First-principles data

r2SCAN gives Ta3LuO9 in No. 11 a percent change in lattice parameter a per 1% change in volume of 0.35, an axial strain εb (%) at a volume strain of 1% of 0.30 and a Δc/c0 in percent at a ΔV/V0 of 1% of 0.36. r2SCAN gives Rh2YSi2 in No. 139 a percent change in lattice parameter a per 1% change in volume of 0.32 and a Δc/c0 in percent at a ΔV/V0 of 1% of 0.36. r2SCAN predicts that GaBa2F8 in No. 2 has a percent change in lattice parameter a per 1% change in volume of 0.33, an axial strain εb (%) at a volume strain of 1% of 0.26 and a Δc/c0 in percent at a ΔV/V0 of 1% of 0.38. r²SCAN+U predicts that Sr2MnAlO5 in Ima2 has a percent change in lattice parameter a per 1% change in volume of 0.45, an axial strain εb (%) at a volume strain of 1% of 0.29 and a Δc/c0 in percent at a ΔV/V0 of 1% of 0.27. r²SCAN+U gives GaNiF6 in No. 148 a percent change in lattice parameter a per 1% change in volume of 0.50 and a Δc/c0 in percent at a ΔV/V0 of 1% of 0.00. r2SCAN predicts that w-indium nitride has a percent change in lattice parameter a per 1% change in volume of 0.32 and a Δc/c0 in percent at a ΔV/V0 of 1% of 0.35. r2SCAN predicts that 2H-silicon carbide in No. 186 has a percent change in lattice parameter a per 1% change in volume of 0.33 and a Δc/c0 in percent at a ΔV/V0 of 1% of 0.34. r²SCAN+U predicts that paramontroseite vanadium dioxide in No. 62 (remark: In frozen waves, with the same functional and other k-points, the mode nearest to the one at 193i cm⁻¹ lies at 177i, so that frequency is doubtful; In frozen waves, with the same functional and other k-points, the mode nearest to the one at 264 cm⁻¹ lies at 250, so that frequency is doubtful) has a percent change in lattice parameter a per 1% change in volume of 0.46, an axial strain εb (%) at a volume strain of 1% of 0.15 and a Δc/c0 in percent at a ΔV/V0 of 1% of 0.38.